First-principles data

formula; symmetry; method; result
HfMnIr2; Pmmm; DFT (r2SCAN); "Mn quadrupolar coupling magnitude 5.78 MHz; highest pure quadrupole resonance frequency of manganese 1.73 MHz"
Hf4Ni2S; C2/m; DFT (r2SCAN); "S quadrupolar coupling magnitude 2.30 MHz; highest pure quadrupole resonance frequency of sulfur 1.26 MHz"
GdGa3(BO3)4; R32; DFT (r2SCAN); "Ga quadrupolar coupling magnitude 4.88 MHz; highest pure quadrupole resonance frequency of gallium 2.47 MHz"
ZrAuAl2; Cmcm; DFT (r2SCAN); "Al quadrupolar coupling magnitude 3.99 MHz; highest pure quadrupole resonance frequency of aluminum 1.18 MHz"
SrAg3Al2; Pnma; DFT (r2SCAN); "Al quadrupolar coupling magnitude 3.21 MHz; highest pure quadrupole resonance frequency of aluminum 0.902 MHz"
Sc3Pd3Ge2Si; P-62m; DFT (r2SCAN); "Pd quadrupolar coupling magnitude 47.4 MHz; highest pure quadrupole resonance frequency of palladium 13.5 MHz; zz component of the Ge electric-field-gradient tensor in its principal axis system -8.73 ×10²¹ V/m²; Ge-site field-gradient asymmetry parameter 0.00; Ge quadrupolar coupling magnitude 41.4 MHz; highest pure quadrupole resonance frequency of germanium 6.89 MHz"
BaLaBiO4; Imma; DFT (r2SCAN); "La quadrupolar coupling magnitude 111 MHz; highest pure quadrupole resonance frequency of lanthanum 23.8 MHz; zz component of the Bi electric-field-gradient tensor in its principal axis system -7.58 ×10²¹ V/m²; Bi-site field-gradient asymmetry parameter 0.85; Bi quadrupolar coupling magnitude 77.3 MHz; highest pure quadrupole resonance frequency of bismuth 12.1 MHz"
ZnPtIrO6; P-31c; DFT (r2SCAN); "O quadrupolar coupling magnitude 6.16 MHz; highest pure quadrupole resonance frequency of oxygen 1.79 MHz"
SrRuRh2Ga4; R-3m; DFT (r2SCAN); "Ru quadrupolar coupling magnitude 32.5 MHz; highest pure quadrupole resonance frequency of ruthenium 9.75 MHz; zz component of the Rh electric-field-gradient tensor in its principal axis system -1.55 ×10²¹ V/m²; Rh-site field-gradient asymmetry parameter 0.00"
MgGeS3; P2_1/c; r2SCAN+rVV10; "Ge quadrupolar coupling magnitude 15.5 MHz; highest pure quadrupole resonance frequency of germanium 2.42 MHz"
InCrTe4; C2/m; r2SCAN+rVV10; "Cr quadrupolar coupling magnitude 4.31 MHz; highest pure quadrupole resonance frequency of chromium 2.16 MHz"
HfTiInN; P-3m1; DFT (r2SCAN); "Ti quadrupolar coupling magnitude 10.5 MHz; highest pure quadrupole resonance frequency of titanium 2.26 MHz; zz component of the In electric-field-gradient tensor in its principal axis system -22.7 ×10²¹ V/m²; In-site field-gradient asymmetry parameter 0.00; In quadrupolar coupling magnitude 423 MHz; highest pure quadrupole resonance frequency of indium 70.5 MHz"
MgInAlS4; I-4; DFT (r2SCAN); "In quadrupolar coupling magnitude 28.2 MHz; highest pure quadrupole resonance frequency of indium 4.70 MHz; zz component of the Al electric-field-gradient tensor in its principal axis system 0.40 ×10²¹ V/m²; Al-site field-gradient asymmetry parameter 0.00; Al quadrupolar coupling magnitude 1.42 MHz; highest pure quadrupole resonance frequency of aluminum 0.425 MHz"
CaNi2As2; I4/mmm; DFT (r2SCAN); "Ni quadrupolar coupling magnitude 6.57 MHz; highest pure quadrupole resonance frequency of nickel 3.28 MHz; zz component of the As electric-field-gradient tensor in its principal axis system 14.8 ×10²¹ V/m²; As-site field-gradient asymmetry parameter 0.00; As quadrupolar coupling magnitude 112 MHz; highest pure quadrupole resonance frequency of arsenic 55.8 MHz"
RbCON4H; P-1; DFT (r2SCAN); "H quadrupolar coupling magnitude 0.151 MHz; highest pure quadrupole resonance frequency of hydrogen 0.123 MHz"
Ta4WGeB2; I4/mcm; DFT (r2SCAN); "B quadrupolar coupling magnitude 0.701 MHz; highest pure quadrupole resonance frequency of boron 0.351 MHz"
NaCuScTe3; P2_1/m; r2SCAN+rVV10; "Cu quadrupolar coupling magnitude 13.4 MHz; highest pure quadrupole resonance frequency of copper 7.28 MHz; zz component of the Sc electric-field-gradient tensor in its principal axis system -1.48 ×10²¹ V/m²; Sc-site field-gradient asymmetry parameter 0.48; Sc quadrupolar coupling magnitude 7.86 MHz; highest pure quadrupole resonance frequency of scandium 1.64 MHz"
NaCuTiTeSe2; P21/m; DFT (r2SCAN); "Cu quadrupolar coupling magnitude 2.57 MHz; highest pure quadrupole resonance frequency of copper 1.31 MHz; zz component of the Ti electric-field-gradient tensor in its principal axis system -1.72 ×10²¹ V/m²; Ti-site field-gradient asymmetry parameter 0.30; Ti quadrupolar coupling magnitude 10.3 MHz; highest pure quadrupole resonance frequency of titanium 2.18 MHz"
HfNb2Sn; P4/mmm; DFT (r2SCAN); "Nb quadrupolar coupling magnitude 48.8 MHz; highest pure quadrupole resonance frequency of niobium 7.76 MHz; zz component of the Sn electric-field-gradient tensor in its principal axis system 3.10 ×10²¹ V/m²; Sn-site field-gradient asymmetry parameter 0.00"
La2IrPdCu; P4/nmm; DFT (r2SCAN); "Cu quadrupolar coupling magnitude 8.96 MHz; highest pure quadrupole resonance frequency of copper 4.48 MHz"
RaCaGdBiO6; C2/c; DFT (r2SCAN); "Bi quadrupolar coupling magnitude 110 MHz; highest pure quadrupole resonance frequency of bismuth 18.4 MHz"
Rb2BeTe2; Ibam; r2SCAN+rVV10; "Be quadrupolar coupling magnitude 0.050 MHz; highest pure quadrupole resonance frequency of beryllium 0.026 MHz; zz component of the Te electric-field-gradient tensor in its principal axis system -17.1 ×10²¹ V/m²; Te-site field-gradient asymmetry parameter 0.26"
Ba5Sr2MgZn2; P4/mbm; DFT (r2SCAN); "Mg quadrupolar coupling magnitude 1.46 MHz; highest pure quadrupole resonance frequency of magnesium 0.424 MHz; zz component of the Zn electric-field-gradient tensor in its principal axis system -2.48 ×10²¹ V/m²; Zn-site field-gradient asymmetry parameter 0.86; Zn quadrupolar coupling magnitude 7.31 MHz; highest pure quadrupole resonance frequency of zinc 1.98 MHz"
Au4ZnIn; P2_1/m; DFT (r2SCAN); "In quadrupolar coupling magnitude 76.9 MHz; highest pure quadrupole resonance frequency of indium 12.5 MHz"